Calculated properties

Calculations on holes in the valence band of ordered SnSe0.25S0.75 (Pm, #6) with HSE06 + spin-orbit coupling yield a Seebeck coefficient at 600 K (doping 1e+18 per cm³) of 540 μV/K, a Seebeck coefficient at 600 K (doping 1e+19 per cm³) of 341 μV/K, a Seebeck coefficient at 600 K (doping 1e+20 per cm³) of 144 μV/K and a Seebeck coefficient at 600 K (doping 1e+21 per cm³) of 64 μV/K.
Calculations on holes in the valence band of SrIn (Fdd2, #43) with r2SCAN + spin-orbit coupling (remark: The undoped crystal's own electrons and holes change the coefficient by 10 μV/K or more up to 10²⁰ per cm³ at 300 K, up to 10²¹ at 600 K and up to 10²¹ at 900 K, and the second set's often at heavier doping and lower temperature too. Those values, of which some even have their sign reversed, hang on the overlap, and on giving electrons and holes the same relaxation time. r2SCAN can close a real gap. HSE06 gives these bands no gap) yield a Seebeck coefficient at 600 K (doping 1e+18 per cm³) of -65 μV/K, a Seebeck coefficient at 600 K (doping 1e+19 per cm³) of -64 μV/K, a Seebeck coefficient at 600 K (doping 1e+20 per cm³) of -50 μV/K and a Seebeck coefficient at 600 K (doping 1e+21 per cm³) of 59 μV/K.